{"formula": "pair of neutral Rb and Rh atoms in vacuum", "case": "different orbitals for different spins, lowest state found", "xc": "scalar-relativistic ωB97M-V", "remark": "unlike r2SCAN's", "N↑ − N↓ at 0.4 Å separation": 2}
{"formula": "isolated neutral Ti–Ti diatomic system", "case": "different orbitals for different spins, lowest state found", "xc": "scalar-relativistic CCSD(T)", "remark": "unlike r2SCAN's", "N↑ − N↓ at 1 Å separation": 2, "N↑ − N↓ at 1.1 Å separation": 2, "N↑ − N↓ at 1.2 Å separation": 2, "N↑ − N↓ at 1.3 Å separation": 2, "N↑ − N↓ at 1.4 Å separation": 2}
{"formula": "pair of neutral V and Tc atoms in vacuum", "case": "different orbitals for different spins, lowest state found", "xc": "scalar-relativistic r2SCAN", "N↑ − N↓ at 0.8 Å separation": 0.00, "N↑ − N↓ at 0.9 Å separation": 0.00, "N↑ − N↓ at 1 Å separation": 0.00, "N↑ − N↓ at 1.1 Å separation": 0.00, "N↑ − N↓ at 1.2 Å separation": 0.00, "N↑ − N↓ at 1.5 Å separation": 0.00}
{"formula": "pair of neutral H and Ti atoms in vacuum", "case": "different orbitals for different spins, lowest state found", "xc": "scalar-relativistic r2SCAN", "remark": "spin-contaminated, so the true ground state's may differ", "N↑ − N↓ at 0.7 Å separation": 1, "N↑ − N↓ at 0.8 Å separation": 1}
{"formula": "pair of neutral Al and Ge atoms in vacuum", "case": "different orbitals for different spins, lowest state found", "xc": "scalar-relativistic LDA", "remark": "unlike r2SCAN's", "N↑ − N↓ at 0.2 Å separation": 1}
{"formula": "an isolated pair of neutral H and Ca atoms", "case": "lowest electronic state found, spin-unrestricted", "xc": "scalar-relativistic r2SCAN", "N↑ − N↓ at 0.9 Å separation": 1, "N↑ − N↓ at 1 Å separation": 1, "N↑ − N↓ at 1.1 Å separation": 1, "N↑ − N↓ at 1.2 Å separation": 1, "N↑ − N↓ at 1.3 Å separation": 1, "N↑ − N↓ at 1.4 Å separation": 1}
{"formula": "pair of neutral Ne and Cu atoms in vacuum", "case": "different orbitals for different spins, lowest state found", "xc": "scalar-relativistic r2SCAN", "N↑ − N↓ at 1.6 Å separation": 1, "N↑ − N↓ at 1.8 Å separation": 1, "N↑ − N↓ at 2 Å separation": 1, "N↑ − N↓ at 2.2 Å separation": 1, "N↑ − N↓ at 2.4 Å separation": 1, "N↑ − N↓ at 2.6 Å separation": 1}
{"formula": "an isolated pair of neutral Nb and I atoms", "case": "lowest electronic state found, spin-unrestricted", "xc": "scalar-relativistic r2SCAN", "remark": "spin-contaminated, so the true ground state's may differ", "N↑ − N↓ at 0.6 Å separation": 0.00, "N↑ − N↓ at 1.5 Å separation": 0.00, "N↑ − N↓ at 1.6 Å separation": 0.00}
{"formula": "pair of neutral Sr and Tl atoms in vacuum", "case": "different orbitals for different spins, lowest state found", "xc": "scalar-relativistic MP2", "remark": "unlike r2SCAN's", "N↑ − N↓ at 0.6 Å separation": 3}
{"formula": "pair of neutral Co and Ta atoms in vacuum", "case": "different orbitals for different spins, lowest state found", "xc": "scalar-relativistic Hartree-Fock", "remark": "unlike r2SCAN's", "N↑ − N↓ at 0.7 Å separation": 2, "N↑ − N↓ at 1.3 Å separation": 0.00, "N↑ − N↓ at 1.6 Å separation": 0.00, "N↑ − N↓ at 1.8 Å separation": 0.00, "N↑ − N↓ at 2 Å separation": 0.00}
{"formula": "an isolated pair of neutral Mn and Fe atoms", "case": "lowest electronic state found, spin-unrestricted", "xc": "scalar-relativistic r2SCAN", "remark": "spin-contaminated, so the true ground state's may differ", "N↑ − N↓ at 0.2 Å separation": 1, "N↑ − N↓ at 0.25 Å separation": 1, "N↑ − N↓ at 1.6 Å separation": 3, "N↑ − N↓ at 1.8 Å separation": 3}
{"formula": "pair of neutral Cr and Ir atoms in vacuum", "case": "different orbitals for different spins, lowest state found", "xc": "scalar-relativistic MP2", "remark": "unlike r2SCAN's", "N↑ − N↓ at 0.5 Å separation": 1, "N↑ − N↓ at 1.5 Å separation": 1, "N↑ − N↓ at 1.6 Å separation": 1, "N↑ − N↓ at 1.8 Å separation": 1}
{"formula": "pair of neutral Br and Te atoms in vacuum", "case": "different orbitals for different spins, lowest state found", "xc": "scalar-relativistic ωB97M-V", "remark": "unlike r2SCAN's", "N↑ − N↓ at 0.6 Å separation": 3, "N↑ − N↓ at 0.7 Å separation": 1}
{"formula": "an isolated pair of neutral Ca and Tl atoms", "case": "lowest electronic state found, spin-unrestricted", "xc": "scalar-relativistic r2SCAN", "N↑ − N↓ at 1.3 Å separation": 1, "N↑ − N↓ at 1.4 Å separation": 3, "N↑ − N↓ at 1.5 Å separation": 3, "N↑ − N↓ at 1.6 Å separation": 3, "N↑ − N↓ at 1.8 Å separation": 3, "N↑ − N↓ at 2 Å separation": 3}
{"formula": "pair of neutral P and Kr atoms in vacuum", "case": "different orbitals for different spins, lowest state found", "xc": "scalar-relativistic CCSD(T)", "remark": "unlike r2SCAN's", "N↑ − N↓ at 0.9 Å separation": 1}
{"formula": "pair of neutral P and Zn atoms in vacuum", "case": "different orbitals for different spins, lowest state found", "xc": "scalar-relativistic r2SCAN", "N↑ − N↓ at 0.5 Å separation": 1, "N↑ − N↓ at 0.6 Å separation": 1, "N↑ − N↓ at 0.7 Å separation": 1, "N↑ − N↓ at 0.8 Å separation": 1, "N↑ − N↓ at 0.9 Å separation": 1, "N↑ − N↓ at 1 Å separation": 1}
{"formula": "pair of neutral Al and V atoms in vacuum", "case": "different orbitals for different spins, lowest state found", "xc": "scalar-relativistic Hartree-Fock", "remark": "unlike r2SCAN's", "N↑ − N↓ at 1.5 Å separation": 6, "N↑ − N↓ at 1.6 Å separation": 6}
{"formula": "an isolated pair of neutral P and K atoms", "case": "lowest electronic state found, spin-unrestricted", "xc": "scalar-relativistic r2SCAN", "N↑ − N↓ at 1 Å separation": 0.00, "N↑ − N↓ at 1.1 Å separation": 0.00, "N↑ − N↓ at 1.2 Å separation": 0.00, "N↑ − N↓ at 1.3 Å separation": 0.00, "N↑ − N↓ at 1.4 Å separation": 0.00, "N↑ − N↓ at 1.5 Å separation": 0.00}
{"formula": "an isolated pair of neutral Ni and Xe atoms", "case": "lowest electronic state found, spin-unrestricted", "xc": "scalar-relativistic r2SCAN", "N↑ − N↓ at 2.6 Å separation": 2, "N↑ − N↓ at 2.8 Å separation": 2}
{"formula": "pair of neutral P and Mo atoms in vacuum", "case": "different orbitals for different spins, lowest state found", "xc": "scalar-relativistic r2SCAN", "N↑ − N↓ at 0.2 Å separation": 3, "N↑ − N↓ at 0.25 Å separation": 3, "N↑ − N↓ at 0.3 Å separation": 3, "N↑ − N↓ at 0.35 Å separation": 3, "N↑ − N↓ at 0.4 Å separation": 1, "N↑ − N↓ at 0.45 Å separation": 1}
{"formula": "pair of neutral V and Sb atoms in vacuum", "case": "different orbitals for different spins, lowest state found", "xc": "scalar-relativistic r2SCAN", "N↑ − N↓ at 0.8 Å separation": 0.00, "N↑ − N↓ at 0.9 Å separation": 0.00, "N↑ − N↓ at 1 Å separation": 0.00, "N↑ − N↓ at 1.1 Å separation": 0.00, "N↑ − N↓ at 1.2 Å separation": 4, "N↑ − N↓ at 1.3 Å separation": 4}
{"formula": "pair of neutral K and Ru atoms in vacuum", "case": "different orbitals for different spins, lowest state found", "xc": "scalar-relativistic Hartree-Fock", "remark": "unlike r2SCAN's", "N↑ − N↓ at 2 Å separation": 3}
{"formula": "an isolated pair of neutral Br and Ba atoms", "case": "lowest electronic state found, spin-unrestricted", "xc": "scalar-relativistic ωB97M-V", "remark": "unlike r2SCAN's", "N↑ − N↓ at 1.4 Å separation": 1}
{"formula": "an isolated pair of neutral C and Hf atoms", "case": "lowest electronic state found, spin-unrestricted", "xc": "scalar-relativistic CCSD(T)", "remark": "less sure, as one determinant describes the pair poorly; unlike r2SCAN's", "N↑ − N↓ at 1.1 Å separation": 0.00}